Calculated properties

[SevenNet-0 (machine-learned potential)] Hf2TiIrO8 (Cmm2): bulk modulus B0 = 211 GPa
[DFT-HSE06] SrNiRuGe2 (F222) (remark: doubtful: the cell and its end members may not have kept one structure): mixing enthalpy with respect to I4/mmm SrRu2Ge2 and I4/mmm SrNi2Ge2 = -12.08 meV per atom
[DFT-HSE06] Ag5Al7 (Pm), neutral Al vacancy (site 1 of 5), 24-atom cell: near-Fermi-level density of states (DOS, window half-width ≈ 0.4 eV) = 0.263 states/eV per atom
[DFT-r2SCAN] Sc4Ir2PdZn (#166), V_Zn[0], supercell of 32 atoms: near-Fermi-level density of states (DOS, window half-width ≈ 0.4 eV) = 0.512 states/eV per atom
[DFT-r2SCAN] α-TeO2 (P41212): a = 4.845 Å, c-axis lattice parameter = 7.701 Å; vs experiment: a = 4.79 Å (α (paratellurite), single crystal)
[DFT-r2SCAN] trirutile Ta2VO6, Ti_V, 1 of 4 replaced (remark: not the ground state): total spin moment per cell = 10.92 μ_B, maximum site-projected spin moment = 2.218 μ_B
[DFT-PBEsol] CuGaSn (#166), (10-11) face, d_slab = 11.0 Å: surface energy per unit area = 0.91 J m-2
[SOGGA] enargite-type Cu3SbS4, P_Sb, 1 of 4 replaced: near-Fermi-level density of states (DOS, window half-width ≈ 0.4 eV) = 0.191 states/eV per atom
[r2SCAN+rVV10] TiMnGaC (#187), N_C, 1 of 8 replaced: near-Fermi-level density of states (DOS, window half-width ≈ 0.4 eV) = 0.514 states/eV per atom, DOS spin polarization near EF = 16.72 %, total spin moment per cell = 20.67 μ_B, maximum site-projected spin moment = 3.024 μ_B
[DFT-HSE06] Hf2Nb2CN2 (#44), (100) face, d_slab = 4.4 Å (remark: doubtful: it includes the strain energy of another functional's geometry): surface energy per unit area = 1.75 J m-2
[SevenNet-0 (machine-learned potential)] ScFeGe (#139) (remark: doubtful: it relaxed to a cell whose proportions differ from the given one's by over 8%): atomic volume = 16.1 A^3/atom
[HISS] SnTiO3, V_Sn[0] in a sheet, supercell of 30 atoms: calculated largest energy gap near the Fermi level = 3.780 eV, calculated electronic gap between occupied and empty levels = 3.780 eV